We ran r2SCAN meta-GGA on FePd14Au in Amm2 and found that its magnetisation μ0M is 0.40 T and its spin polarisation at the Fermi level is -74 %.
When BaSr in Cmmm is calculated with r2SCAN meta-GGA, the magnetisation μ0M is 0.009 T and the spin polarisation at the Fermi level is 5 %.
When EuK5Mo4O16 in P2/m is calculated with r2SCAN meta-GGA, the magnetisation μ0M is 0.16 T.
We ran r2SCAN meta-GGA on AlYZn in Pnma and found that its magnetisation μ0M is 0.057 T and its spin polarisation at the Fermi level is 21 %.
When Mn2Co4AlGe in R-3m is calculated with r2SCAN meta-GGA, the magnetisation μ0M is 1.16 T and the spin polarisation at the Fermi level is 70 %.
When FeNiSiV in F-43m is calculated with r2SCAN meta-GGA, the magnetisation μ0M is 0.21 T and the spin polarisation at the Fermi level is 17 %.
When Ba2Sr6RhIn in Fm-3m is calculated with r2SCAN meta-GGA, the magnetisation μ0M is 0.002 T and the spin polarisation at the Fermi level is 12 %.
We ran r2SCAN meta-GGA on Ga2NiRh3 in P-3m1 and found that its magnetisation μ0M is 0.27 T and its spin polarisation at the Fermi level is -54 %.
We ran r2SCAN meta-GGA on Ce2HSe2F in P-6m2 and found that its magnetisation μ0M is 0.20 T.
When Sr8AsN4 in C2/m is calculated with r2SCAN+rVV10, the magnetisation μ0M is 0.019 T and the spin polarisation at the Fermi level is 23 %.
When AlMg3Rh4Y16 in R3m is calculated with r2SCAN meta-GGA, the magnetisation μ0M is 0.042 T and the spin polarisation at the Fermi level is 0.0 %.
We ran r2SCAN+rVV10 on C18H28CoN14O2S2 in P-1 and found that its magnetisation μ0M is 0.056 T.
We ran r2SCAN meta-GGA on CaMg6Y2 in P6/mmm and found that its magnetisation μ0M is 0.033 T and its spin polarisation at the Fermi level is 1 %.
We ran r2SCAN+rVV10 on AlSb2Sr6 in P-62m and found that its magnetisation μ0M is 0.034 T and its spin polarisation at the Fermi level is 96 %.
When BaCaMg in Imma is calculated with r2SCAN meta-GGA, the magnetisation μ0M is 0.001 T and the spin polarisation at the Fermi level is 13 %.
When B2NiO6Pt in R-3 is calculated with r2SCAN+U, the magnetisation μ0M is 0.26 T.
We ran r2SCAN+U on FrUF6 in R-3 and found that its magnetisation μ0M is 0.072 T.
We ran r2SCAN+rVV10 on Fe2NbS3 in P21/m and found that its magnetisation μ0M is 0.53 T and its spin polarisation at the Fermi level is -46 %.
We ran r2SCAN+U on Fe2NaO3 in P21/m and found that its magnetisation μ0M is 0.18 T.
When BaFN2 in Pmmn is calculated with r2SCAN meta-GGA, the magnetisation μ0M is 0.17 T and the spin polarisation at the Fermi level is 100 %.
When (NH4)2Co[B6O7(OH)6]2·4H2O in P-1 is calculated with r2SCAN+U+rVV10, the magnetisation μ0M is 0.059 T.
When B4Ca2Co5 in Fmmm is calculated with r2SCAN meta-GGA, the magnetisation μ0M is 0.015 T and the spin polarisation at the Fermi level is -12 %.
When Y3In3TiTe8 in R-3m is calculated with r2SCAN+rVV10, the magnetisation μ0M is 0.005 T and the spin polarisation at the Fermi level is 56 %.
When Ba2Na3O6U in C2/m is calculated with r2SCAN+U, the magnetisation μ0M is 0.057 T.